Simulation summary

## Nb₄SiC₂(10-10) in P6₃/mmc
DFT (r2SCAN) results
specific surface energy: 2.2 J m⁻²

## strontium chromium nitride (Sr₃CrN₃) in P6₃/m, (10-11) face, spin polarisation off
DFT (r2SCAN) results
specific surface energy: 0.8 J m⁻²

## calcium cobalt silicide (CaCo₂Si₃) in Cmcm, (100) face
DFT (r2SCAN) results
remark: on the CaSi side of (100), N next to Ca, H to Si
adsorption energy ΔE_ads of NH₃ dissociated into neighboring fragments, calculated with r2SCAN: -1.19 eV

## TbInGe₂O₇ in C2
DFT (r2SCAN) results
bulk elastic modulus: 132 GPa

## CeRhAsN in P4/nmm
DFT (r2SCAN) results
net magnetization: 0.0 μB/atom

## Mn₃TeO₆ (manganese orthotellurate) in R-3
r2SCANh results
net magnetization: 0.0 μB/atom

## CaBiO₂Cl in P2₁/m
DFT (r2SCAN) results
bulk elastic modulus: 50 GPa

## Sr₂Au₂Bi intermetallic in Cmmm
r2SCAN+rVV10 results
shear modulus of elasticity: 23 GPa
tensile modulus: 60 GPa